Computed values

Zr3Cl4F2, 2D sheet
functional: PET-MAD-S 1.6+D3(BJ) (machine-learned potential)
remark: doubtful: the cell and its end members may not have kept one structure
mixing energy relative to isostructural ZrCl2 and ZrF2 sheets: -35.75 meV/atom